Computed values

rev-vdW-DF2 predicts that the reaction between adsorbed H2O and one oxygen adatom forming 2 surface-bound OH species on the (110) face of tungsten (remark: not checked against measurements) has a ΔE_rxn (species adsorbed separately) of -0.03 eV.
r2SCAN gives a Ti atom (bonded to 6 N at 2.09 to 2.19 Å; 2.3 Å into the electrode from the electrode's outer plane) in a stack of monoclinic HfO2(001) between TiN(111) electrodes (remark: one small model of the interface) a ground-state QTAIM charge of Ti of 1.83 e.
rev-vdW-DF2 predicts that Sr adatom on free-standing 1H-TaS2 monolayer with a Ta monovacancy (remark: the same calculation in r2SCAN+rVV10 missed its lab check) has an adsorption energy at the most stable site, relative to the isolated atom (positive = bound) of 5.27 eV, a ΔE at the most stable site vs. bulk Sr of -3.69 eV and a ΔE at the most stable site, relative to an adatom on the defect-free sheet of -0.53 eV.
r2SCAN gives a Ga dangling bond (backed by three N) with Ge in place of the Ga near the interface of Al2SiO5 on GaN(0001) (0.8 Å deep in GaN, interface 1, Ga-face (0001) GaN/Al2SiO5) (remark: one site in one model; shallow levels aren't counted) a thermodynamically stable charge state for EF at the GaN valence band maximum of 2 e and a stable charge state for the Fermi level at the GaN conduction band minimum of 0.00 e.
DD-PBE0 on HSE06 geometries gives a C interstitial (C_i) in 3C-carborundum (3C polytype, charge 0, spin 1, about D2d symmetry, nucleus: Si with 4 C at 1.87 to 1.89 Å, 7.33 Å from the atom with the most spin, mean of 8 alike) a spin density integrated over the atom's Voronoi cell of 0.002 electrons.
PBEsol ΔSCF on r2SCAN+rVV10 geometries gives a surface O atom (bonded to H and Ga, and to Ga of the adsorbate; donating an H bond to O; 0.2 Å below the adsorbate-free surface's top heavy atom) beside intact adsorbed GaEt3 on amorphous InGaZnO4 surface at a coverage of 6.9 OH per nm² (at a coverage of 0.86/nm²) (remark: its lab check passed, but had no case like this; one small patch, and a learned potential made the glass; the surface is metastable, as it has a lower form) a binding energy Eb of the oxygen 1s level with respect to the vacuum level of the surface without adsorbates (calibrated to one measured line) of 536.62 eV and an O 1s chemical shift referenced to the substrate's own O 1s line of 1.97 eV.
transition-state theory on rev-vdW-DF2//r2SCAN+rVV10 predicts that the reaction O-H* + Ru(EtCp)2 → O-Ru(EtCp)* + EtCpH (Ru(EtCp)2 = bis(ethylcyclopentadienyl)ruthenium) at a full inhibitor layer of butyltrihydroxysilane (bound by Si(nBu)(OH)3 → SiC4H11O3* + H*; 2.8 per nm²) on methylated a-SiO2 (SiOCH model) with 2.8 Si-CH3 and 1.4 OH per nm² (supercell area 1.45 nm², p_gas = 10 Pa) (remark: not checked against measurements; a higher saddle may lie on the way; a lower path may exist; one patch of a glass that a learned potential made; the slab may have a lower form; with estimated vibrations) has a log10(r_net / s⁻¹) per site at 150 °C, competing reactions neglected of -43.1, a log10(r_net / s⁻¹) per site at 250 °C, competing reactions neglected of -35.1 and a log10(r_net / s⁻¹) per site at 350 °C, competing reactions neglected of -29.6.
r2SCAN + dilute-defect thermodynamics with r2SCAN vibrations gives a Hf interstitial (Hf_i) in orthorhombic hafnium disilicide (HfSi2) in Cmcm, No. 63 (lowest-energy non-dumbbell interstitial found, in an open site) (remark: not checked against measurements) a log10 of the equilibrium defect concentration per lattice site at 400 °C in the stoichiometric crystal of -43.5, a base-10 logarithm of the equilibrium number of defects per lattice site at 400 °C in off-stoichiometric material with 0.2 at.% excess hafnium of -37.6 and a base-10 logarithm of the equilibrium number of defects per lattice site at 400 °C in off-stoichiometric material with 0.2 at.% excess silicon of -46.5.